Formula	Case	Theory	Remark	Gallium-71 quadrupolar coupling C_Q [MHz]
amorphous InGaZnO₄ quenched at 3 K/ps	Ga atom (bonded to 4 O; 3.38 Å from the defect) at interstitial H (charge -1; as a hydroxyl; nearest metals Ga at 2.4 Å, Zn at 2.5 Å, Zn at 2.9 Å, Zn at 2.9 Å and Ga at 3.1 Å)	HSE06 on r2SCAN geometries	such values missed their lab check; a learned potential made the glass; metals trap two of the electrons, and in HSE06 such forms are almost never as stable as charge +1	8.2